With GGA-PBEsol, we obtain for a neutral N vacancy defect in LiTiNO (Pmmn) (pure-element reservoirs, 32-atom supercell) a formation enthalpy of 2.65 eV.